Computed values

CdSnN2 (cadmium tin nitride) (space group I-42d, tetragonal) was studied in PBEsol+SOC, where its theoretical band gap E_g equals 0.00 eV.
V3ZnC2 (space group P63/mmc) was studied in r2SCAN+rVV10, where its atomic volume equals 10.8 A^3/atom.
Within PBEsol, ScGaN2 (scandium gallium nitride) (space group P-3m1, trigonal) is found to have a formation energy from the elements of -1.11 eV per atom.
Hf3ZrS8 (hafnium zirconium sulfide) (space group C2/m, monoclinic) was studied in r2SCAN, where its atomic volume equals 22.3 A^3/atom.
MgZn2SeTe2 (space group P3m1, trigonal) was studied in LDA, where its min. optical phonon freq. at Γ (imag. as negative) equals 36.43 cm-1.
Within GFN1-xTB (tight binding), PbSi3CGe3 (space group Pmm2, orthorhombic) (+2.4% isotropic strain within the (100) plane) is found to have an atomic volume of 22.1 A^3/atom.
Within r2SCAN, intermetallic ZrRuNiMg (space group F-43m, cubic) is found to have an electron-phonon coupling strength λ of 0.116 and a mean free path l_e of conduction electrons at 300 K of 16.75 nm.
Within r2SCAN, LaAuO2 (space group R-3m) (at 12 GPa) (remark: without LO-TO splitting) is found to have a highest-frequency Γ mode without LO–TO splitting of 707 cm-1.
W3VC2Si2 (space group P3m1, trigonal) (at the lattice parameters of W3TiC2Si2) was studied in PBEsol, where its average nearest-neighbor distance equals 2.232 Å and its average distance from the V site to its 3 nearest neighbors equals 2.062 Å.
Ca3Ag2Ga (space group Cmmm) was studied in PET-MAD-S 1.6 (machine-learned potential), where its formation energy from the elements equals -0.36 eV per atom.
Na2HgSiSe4 (space group I-42m, tetragonal) was studied in HSE06, where its unit cell dimension a equals 5.809 Å, its unit-cell parameter c equals 13.41 Å, its density ρ equals 4.333 g/cm³ and its average nearest-neighbor distance equals 2.473 Å.
Within EAM (force field), intermetallic NiCu2Al (space group I4/mmm, tetragonal) (remark: doubtful: it relaxed to a cell whose proportions differ from the given one's by over 8%) is found to have a min. optical phonon freq. at Γ (imag. as negative) of 158.4 cm-1.
Within PET-MAD-S 1.6+D3(BJ) (machine-learned potential), intermetallic LiZrPdAl (space group F-43m, cubic) is found to have a min. optical phonon freq. at Γ (imag. as negative) of 176.4 cm-1.
intermetallic Sr2CaIn3Bi6 (space group C2/m, monoclinic) (under +4.5% shear between [001] and [010]) was studied in PBEsol, where its density of states within about 0.4 eV of the Fermi energy equals 0.462 states/eV per atom, its E(ε) − E(0) equals 3.029 meV per atom and its shear stress σ_s equals 0.666 GPa.
FeRh4Ge3 (space group P4/mmm) was studied in rev-vdW-DF2, where its magnetization M equals 0.45 μB/atom.
Within PBEsol+DMFT, FeCd2Ag (space group P4/mmm) is found to have a maximum PM-phase persistent d-shell moment of 2.251 Bohr magnetons and a largest equal-time local magnetic moment of any d shell of 2.507 Bohr magnetons.
Within PBEsol, HfZrPtTe6 (hafnium zirconium platinum telluride) (space group P3m1, trigonal) is found to have a density of states within about 0.2 eV of the Fermi energy of 0.302 states/eV per atom.
Within r2SCAN+D3(BJ)-ATM, CsSrCO3F (space group P-6m2, hexagonal) (+1.5% isotropic strain within the (11-20) plane) is found to have a theoretical direct gap E_g,dir of 4.856 eV.
Within LDA, Sc3Si (scandium silicide) (space group Pm-3m, cubic) is found to have a density of states within about 0.2 eV of the Fermi energy of 1.427 states/eV per atom and an average v_F of 2.382 10⁵ m/s.
BeMg3S3Se (space group R3m, rhombohedral) was studied in LDA, where its atomic volume equals 20.6 A^3/atom.
Within PBEsol, BaSrCaFeO5 (space group Imm2, orthorhombic) is found to have an atomic volume of 13.5 A^3/atom.
Zr3MoRu2Si3 (space group Amm2) was studied in HSEsol, where its theoretical band gap E_g equals 0.00 eV.
Within optB86b-vdW, CdZn2O3 (cadmium zinc oxide) (space group Imm2, orthorhombic) is found to have an atomic volume of 13.4 A^3/atom.
Within r2SCAN+rVV10, Ta2WMoSe8 (tantalum tungsten molybdenum selenide) (space group P3m1, trigonal) is found to have a unit cell dimension a of 3.379 Å, a unit-cell parameter c of 26.05 Å, a density ρ of 8.209 g/cm³ and an average nearest-neighbor distance of 2.561 Å.
intermetallic BaSrAuZn (space group R3m, rhombohedral) was studied in r2SCAN, where its formation energy from the elements equals -0.49 eV per atom.
Within HSE06, intermetallic Nb2PtPd (space group I4/mmm, tetragonal) is found to have a min. optical phonon freq. at Γ (imag. as negative) of 106.1 cm-1.
Within PBEsol, Mg3Zn2S5 (magnesium zinc sulfide) (space group C2/m, monoclinic) (remark: without LO-TO splitting) is found to have a highest-frequency Γ mode without LO–TO splitting of 313 cm-1.
Within PBEsol+DMFT, MoTeS4 (space group P2/m, monoclinic) (+3% isotropic strain within the (100) plane) is found to have a maximum PM-phase persistent d-shell moment of 1.766 Bohr magnetons and a largest equal-time local magnetic moment of any d shell of 2.365 Bohr magnetons.
PdPbF6 (space group R-3) was studied in MS2 (remark: doubtful: it includes the strain energy of another functional's geometry), where its formation energy from the elements equals -1.77 eV per atom.
Ag3PoF (space group Pm-3m, cubic) was studied in LDA, where its atomic volume equals 19.1 A^3/atom.
HfPtO4 (hafnium platinum oxide) (space group I41md, tetragonal) was studied in SG4, where its elastic stiffness c13 equals 205.3 GPa, its elastic stiffness c33 equals 392.9 GPa, its elastic stiffness c44 equals 86.37 GPa, its Poisson's ratio ν_H in the Hill approximation equals 0.346, its longitudinal wave velocity of the polycrystalline aggregate equals 5.784 km/s and its polycrystalline transverse sound velocity equals 2.803 km/s.
Within HSE06, TaTiN2 (space group Pmma) is found to have a density of states within about 0.2 eV of the Fermi energy of 0.333 states/eV per atom.